rev-vdW-DF2 run on loss of one I atom from adsorbed SiI₃N(CH₃)₂ to the surface, forming SiI₂N(CH₃)₂* and I*, on Si-terminated Mo₃Si(110) (remark: DFT didn't follow the whole path) finished: stretched Si-I bond length in the TS geometry (bond breaking) = 2.64 Å, magnitude of the imaginary vibrational wavenumber at the saddle point, slab kept rigid = 29 1/cm, q_ads(TS), net Bader charge = -0.08 e, ZPE(TS) − ZPE(reactant state) = -0.02 eV
rev-vdW-DF2 run on the reaction SiFI2* → SiFI* + I* on Si-terminated C54-TiSi2(111) finished: stretched Si-I bond length in the TS geometry (bond breaking) = 3.31 Å, magnitude of the imaginary vibrational wavenumber at the saddle point, slab kept rigid = 25 1/cm, q_ads(TS), net Bader charge = -0.56 e, ZPE(TS) − ZPE(reactant state) = 0.00 eV
rev-vdW-DF2 run on loss of one I atom from adsorbed SiCl₂I₂ to the surface, forming SiCl₂I* and I*, on Si-terminated TaSi₂(101̄2) finished: stretched Si-I bond length in the TS geometry (bond breaking) = 2.74 Å, magnitude of the imaginary vibrational wavenumber at the saddle point, slab kept rigid = 36 1/cm, q_ads(TS), net Bader charge = -0.28 e, ZPE(TS) − ZPE(reactant state) = -0.01 eV
rev-vdW-DF2 run on decomposition of adsorbed SiI₃OCH(CH₂N(CH₃)₂)(CH₃) to adsorbed SiI₂OCH(CH₂N(CH₃)₂)(CH₃) and adsorbed I over the Ni/Si-terminated (111) surface of NiSi (remark: it probably has a faster way to split) finished: stretched Si-I bond length in the TS geometry (bond breaking) = 2.94 Å, magnitude of the imaginary vibrational wavenumber at the saddle point, slab kept rigid = 29 1/cm, q_ads(TS), net Bader charge = -0.48 e, ZPE(TS) − ZPE(reactant state) = -0.03 eV